Calculated properties

* tetragonal FeLi2F4 [I4/m, No. 87]: r2SCAN+U density 2.45 g/cc, E_hull (compound itself excluded from the hull) 139 meV per atom